Calculated properties

Task: estimate the transition-state theory on optB88-vdW//r²SCAN+rVV10 result for WF6 adsorbed on amorphous Si3N4 surface with 4.3 NH2 nm⁻² and 4.3 NH nm⁻² (A = 1.16 nm², P = 10 Pa) (remark: not checked against measurements; one patch of a glass that a learned potential made; the adsorbed molecule has a nearly broken bond; the slab has a lower form).
Answer: log10 of the equilibrium fractional coverage by the intact molecule, ignoring reactions (250 °C) -4.5

Q: What does r2SCAN meta-GGA give for interstitial Pt in α-quartz SiO2 (P3221) (net spin 0 μB at charge +2 and 1 μB at charge +1) (remark: a lower electronic state was found; such energies were too low in their lab check)?
A: The vertical emission energy if radiative (electron capture at charge +2) is 3.83 eV and the vertical photoionization energy (hole release from charge +2) is 2.77 eV.

Task: estimate the r2SCAN meta-GGA result for monoclinic P21/c HfO2 with 6.25% cation-site Co doping and 3.12% of O sites vacant for charge compensation (fully relaxed, single Hf30Co2O62 SQS) (remark: not checked against measurements).
Answer: shortest edge of the pseudocubic cell 5.122 Å, middle edge of the pseudocubic cell 5.163 Å and longest edge of the pseudocubic cell 5.293 Å

Q: What does rev-vdW-DF2 give for the reaction Mo(CH3NCH2)(N(CH3)2)3* → Mo(N(CH3)2)3* + CH3NCH2* on Mo(110)?
A: The Mo-N distance in the transition state (breaking bond) is 2.96 Å, the magnitude of the transition state's imaginary frequency (rigid slab) is 143 cm-1, the net Bader charge on the adsorbate in the transition state is -1.20 e and the zero-point correction to the forward barrier is 0.00 eV.

Task: estimate the r²SCAN+rVV10 with HSE06 band edges result for interstitial Mo in trigonal Te (P3121) (in the growth that favours it most, with chemical potentials relative to the elements of -0.92 eV for Mo) (remark: an unsure finite-size correction; a lower state may be missing; the defect may not keep this charge in a larger cell; not checked against measurements).
Answer: formation energy with Fermi level at valence band top (charge +4) 2.73 eV

Q: What does r²SCAN+rVV10 give for Sb(SiMe3)3 adsorbed on bare Cu(111) (0.67 intact molecules per nm²)?
A: The deformation energy of the surface is 0.04 eV, the deformation energy of the adsorbate is 0.22 eV, the interaction energy of the deformed adsorbate and surface is -2.40 eV and the nonlocal dispersion term of the adsorption energy is -1.09 eV.

Task: estimate the r²SCAN + T-matrix and Boltzmann transport result for Fe at the In position in cubic indium oxide (S6-symmetric In site, charge +2, 3 unpaired electrons, no free-carrier scattering) (remark: this method missed its lab check on dopants that give free carriers; the defect's scattering is probably a little low; leaves out scattering by the defect's spin or reorientation; the change in the bonds probably reaches beyond the atoms calculated).
Answer: threshold defect concentration (lowering the lattice thermal conductivity at 300 K by 10%) 9.3e+19 cm⁻³

Task: estimate the HSE06-D3(BJ)//r²SCAN+rVV10 result for the etch step (*Ge)2(*GeCl)GeCl + H2O(g) → (*Ge)2GeCl(OH) + *GeHCl (H2O breaking the Ge-Ge dimer bond) on Ge(100)-(2×1), with one Cl on each dimer atom (1.28 nm² cell) (remark: r2SCAN+rVV10 missed its lab check on barriers).
Answer: activation barrier (from the adsorbed state) 1.36 eV, transition-state energy (relative to the separated reactants) 1.05 eV, reverse barrier 0.35 eV and overall barrier (largest rise from any state to a later one) 1.36 eV

Task: estimate the r2SCAN meta-GGA result for interstitial N complexed with interstitial N in aluminum nitride (most favourable atomic arrangement for each defect charge) (remark: not checked against measurements).
Answer: relaxation volume (charge 0) 18.2 Å³, slope of the formation energy with tensile biaxial strain in the (001) plane (charge 0) -342 meV/%, slope of the formation energy with tensile strain under uniaxial stress along [100] (charge 0, minimum over orientations) -172 meV/% and slope of the formation energy with tensile strain under uniaxial stress along [100] (charge 0, maximum over orientations) -22 meV/%

Q: What does r²SCAN+rVV10 give for S-covered Ir(111) at a coverage of 7.9 S atoms/nm², starting from the clean surface (periodic surface cell, 0.76 nm² in area) (remark: this method missed its lab check on level shifts)?
A: The work function is 4.70 eV and the change in work function from the unmodified surface is -0.95 eV.

Q: What does ωB97M-V//ωB97X-D3(BJ) give for gaseous PdCl (name: palladium monochloride) (remark: not checked against measurements)?
A: The vertical ionization energy is 9.83 eV, the adiabatic ionization energy is 9.80 eV, the vertical electron affinity is 1.87 eV, the adiabatic electron affinity is 1.92 eV and the anion vertical detachment energy is 1.95 eV.

Task: estimate the CCSD(T) with measured sublimation enthalpies and rev-vdW-DF2's formation energy of the solid result for the net deposition reaction TiI4 (g) + 4 SiH2Cl2 (g) -> TiSi2 (s) + 2 SiI2 (g) + 8 HCl (g).
Answer: reaction enthalpy at 298 K 8.36 eV

Q: What does optB88-vdW//rev-vdW-DF2 give for cyclo[CCHCHCHCHCH] on Ru/Si-terminated RuSi(110) in the CsCl structure type (remark: the same calculation in rev-vdW-DF2 missed its lab check)?
A: The formation energy (against CH4(g) and H2(g)) is 6.17 eV.

Task: estimate the ωB97M-V/C-PCM//B3LYP-D4 result for the breaking of the Si-O bond in a cluster model of SiO2, Si(OSiH3)(OH)2-OSiH3, on reaction with HF in the aqueous phase (with 3 extra explicit water molecules and 1 M etchant, via an associative route) (remark: this method missed its lab check; the change with temperature is unreliable).
Answer: log10 of the Eyring rate per bond in s⁻¹ (80 °C, 1 mol/L of etchant) 1.8

Task: estimate the r²SCAN+rVV10 result for an unsupported 5-cation-layer (111) slab cleaved from ferroelectric o-HfO2 (Pca21) (polar axis along c, under +1.5% biaxial strain, clean surfaces) (remark: the same calculation in HSE06 missed its lab check; the k-mesh can miss a band edge).
Answer: ionisation energy (from the bulk band edge, polarization's positive face) 6.44 eV and ionisation energy (from the bulk band edge, polarization's negative face) 8.25 eV

Q: What does PBEsol ΔSCF on r²SCAN geometries give for interstitial O complexed with Ge at the Al position in α-alumina (R-3c, No. 167) (charge -1, atom: O with 3 Al at 1.87 to 2.13 Å, 1 Ge at 1.88 Å and 4 O at 2.15 to 2.42 Å, part of the defect) (remark: such values missed their lab check)?
A: The core-level O 1s binding-energy shift (relative to the perfect crystal) is -1.41 eV.

Q: What does transition-state theory with Eckart tunneling on r²SCAN-D4//ωB97X-D3(BJ) give for the gas-phase abstraction reaction of SiH2Cl2 with SiCl3 to give SiH2Cl and SiCl4?
A: The log10 of the rate constant in cm³ molecule⁻¹ s⁻¹ (100 °C, high-pressure limit) is -21.3, the log10 of the rate constant in cm³ molecule⁻¹ s⁻¹ (200 °C, high-pressure limit) is -19.7, the log10 of the rate constant in cm³ molecule⁻¹ s⁻¹ (300 °C, high-pressure limit) is -18.6 and the log10 of the rate constant in cm³ molecule⁻¹ s⁻¹ (400 °C, high-pressure limit) is -17.8.

Q: What does transition-state theory on optB88-vdW//r²SCAN+rVV10 give for the reaction HfCl4 → HfCl3* + Cl* at a full inhibitor layer of trimethoxy(phenyl)silane (bound by SiPh(OMe)3 → SiC9H13O3* + ½ H2; 1.3 per nm²) on bare W(110) (1.48 nm² cell, gas at 10 Pa) (remark: not checked against measurements; with estimated vibrations)?
A: The Arrhenius activation energy of the reaction from the adsorbed state (250 °C) is 0.43 eV, the log10 of the rate constant of the reaction from the adsorbed state in s⁻¹ (250 °C) is 9.0, the log10 of the reverse rate constant in s⁻¹ (250 °C) is 1.1 and the log10 of the reaction probability per collision (250 °C) is 0.0.

Task: estimate the rev-vdW-DF2 result for Ni_3 cluster on monolayer MoS2 (lowest-energy geometry found, no chemical reaction with the support) (remark: the same calculation in r2SCAN+rVV10 missed its lab check).
Answer: binding energy per atom against isolated adatoms (positive if bound) 0.09 eV, energy to detach one atom as an isolated adatom 0.19 eV and energy per atom relative to the bulk metal 1.37 eV

Task: estimate the r²SCAN+rVV10 with PBEsol's Born charges and ε∞ result for a (111) MgO/BeO superlattice in the rock-salt structure (3/1 cation-plane sequence, zero-stress C2/m monodomain, pseudocubic convention a ≤ b ≤ c, fixed-strain response at 0 K) (remark: not checked against measurements; the rock-salt cell is probably only metastable; r2SCAN+rVV10 misses the rise in permittivity seen in real (Be,Mg)O films).
Answer: permittivity between fields of ±1 MV/cm (normal to the layers) 10.9, polarization induced by 1 MV/cm (normal to the layers) 0.87 μC/cm² and energy density stored at 1 MV/cm (normal to the layers) 0.44 J/cm³

Task: estimate the transition-state theory on rev-vdW-DF2//r²SCAN+rVV10 result for the ligand transfer F* + BCl3 → Cl* + BFCl2, which hands Cl to a top Y atom (originally bonded to 8 F) on YF3 surface with (010) orientation (periodic surface cell, 1.66 nm² in area) (remark: r2SCAN+rVV10 missed its lab check on barriers; a lower path may exist; the products lie above the transition state; the saddle may be that of another motion).
Answer: log10 of the rate of crossing the barrier in s⁻¹ (from the gas at 1 Torr, per free site, 250 °C) 4.4, log10 of the rate of crossing the barrier in s⁻¹ (from the gas at 1 Torr, per free site, 350 °C) 3.8, log10 of the rate constant of crossing the barrier in s⁻¹ (from the adsorbed state, 150 °C) 9.6, log10 of the rate constant of crossing the barrier in s⁻¹ (from the adsorbed state, 250 °C) 10.1 and log10 of the rate constant of crossing the barrier in s⁻¹ (from the adsorbed state, 350 °C) 10.5

Task: estimate the ωB97M-V//ωB97X-D3(BJ) result for gaseous AlMe(vinyl) (name: methyl(vinyl)aluminium) (remark: not checked against measurements).
Answer: vertical ionization energy 6.92 eV, adiabatic ionization energy 6.05 eV, vertical electron affinity 0.66 eV, adiabatic electron affinity 1.07 eV and anion vertical detachment energy 1.32 eV

Q: What does r2SCAN meta-GGA give for an O atom (bonded to 3 In and 1 Ga; 2.76 Å from the defect) at interstitial H (charge -1; as H on metal; nearest metals Zn at 1.7 Å, In at 2.0 Å, Ga at 2.4 Å, Zn at 3.0 Å and Ga at 3.1 Å) in amorphous phase of InGaZnO4 (3 K/ps quench) (remark: not checked against measurements; a learned potential made the glass; usually not the lowest form at this charge; without the cell's charged background, about 0.2 eV higher per unit of positive charge; with the core hole its sign may differ)?
A: The initial-state O 1s binding-energy shift (relative to its element's mean in the defect-free film) is 0.20 eV and the initial-state O 1s binding-energy shift (relative to the same atom without the defect) is -0.23 eV.

Q: What does DD-PBE0 + transition-state theory with r²SCAN prefactors give for a-In-Ga-Zn-O (In:Ga:Zn = 2:1:2) containing an H_i defect (simulation cell of 161 atoms, sample ID 6) (remark: a learned potential made the glass; the activation energy is too high, to judge by measurements)?
A: The activation energy of the defect's diffusivity (charge +1, 100 to 400 °C) is 1.35 eV and the log10 of the diffusivity's Arrhenius prefactor in cm²/s (charge +1, 100 to 400 °C) is -1.5.

Task: estimate the r2SCAN meta-GGA result for the V_N–H complex in niobium nitride (P-6m2, No. 187) (6 Nb and 2 N around the hydrogen atom).
Answer: vibrational energy ħω of H in the fixed host (lowest of three modes) 83 meV, vibrational energy ħω of H in the fixed host (middle of three modes) 83 meV and vibrational energy ħω of H in the fixed host (highest of three modes) 103 meV

Task: estimate the HSE06-D3(BJ)//r²SCAN+rVV10 with a ωB97M-V cluster correction result for the etch step (*Ge)(*Si)GeCl2 + HCl(g) → (*Si)GeCl3 + *GeH (HCl breaking the Ge-Ge back bond; once the site has reacted with 1 HCl) on Si0.5Ge0.5(100)-(2×1):Cl (one Cl per dimer atom) (at the Ge that starts bonded to Cl at 2.17, Cl at 2.18, Si at 2.41 and Ge at 2.45 Å, whose 2.45 Å bond breaks, 1.22 nm² cell) (remark: not checked against measurements; includes the strain of a crowded layer; one random arrangement of the alloy).
Answer: adsorption energy before reaction (negative if bound) -0.18 eV and reaction energy (from the separated reactants to the product) 0.04 eV

Q: What does PBE0-D3(BJ)/SMD//B3LYP-D4 give for the breaking of the Ge-O bond in a cluster model of GeO2, Ge(OH)3-OGe(OH)3, on reaction with HBr in the aqueous phase (3 extra explicit H2O, [preassociated etchant] = 1 M, associative mechanism) (remark: this method missed its lab check)?
A: The Gibbs energy barrier at 25 °C (largest rise from the reactants or any minimum reached first) is 45.1 kJ/mol and the log10 of the Eyring rate per bond in s⁻¹ (25 °C, 1 mol/L of preassociated etchant) is 4.9.

Q: What does DFT-LDA give for monoclinic (P21/c) ZrO2 (stress-free) (remark: not checked against measurements)?
A: The mean optical permittivity is 5.30.

Task: estimate the r²SCAN-D4//PBE0-D3(BJ) result for the gas-phase reaction Al(dmap)Cl2 → Al(CH3N(CH2)CH3)Cl2 + CH3CHO (dmap: 1-dimethylamino-2-propoxide) (remark: not checked against measurements).
Answer: reaction enthalpy at 298 K 270.4 kJ/mol

Q: What does HSE06//r²SCAN+rVV10 give for MgO(111) (hydroxylated, initial bridging OH: 13.1 nm⁻², HF adsorbed: 6.6 nm⁻²) (periodic surface cell, 0.92 nm² in area) (remark: a rebuilt layer, which a real surface needn't reach)?
A: The shift of the vacuum level from the unmodified surface (against the potential deep in the slab) is 2.20 eV.

Task: estimate the B2GP-PLYP-D3(BJ)//ωB97X-D3(BJ) result for gaseous TiClBr2 (name: dibromochlorotitanium) (remark: not checked against measurements).
Answer: adiabatic ionization energy 8.45 eV, vertical electron affinity 1.71 eV, adiabatic electron affinity 2.14 eV and anion vertical detachment energy 2.57 eV

Task: estimate the HSE06 on r²SCAN geometries result for an O atom (bonded to 3 In and 1 Zn at 2.06 to 2.19 Å) in amorphous indium gallium zinc oxide with an atomic ratio of In:Ga:Zn = 1:1:2 (defect-free quenched configuration #3) (remark: such values missed their lab check; a learned potential made the glass).
Answer: quadrupole coupling C_Q of ¹⁷O 1.51 MHz